Simulation summary

Within PBEsol, Y3TiN4 in Pm-3m (remark: doubtful: it includes the strain energy of another functional's geometry) is found to have a ΔH_f of -1.98 eV atom⁻¹. Within r2SCAN, LaBa2SbO6 in R-3, rhombohedral (+1% isotropic strain within the (0001) plane) is found to have an average volume per atom of 16.3 A^3/atom.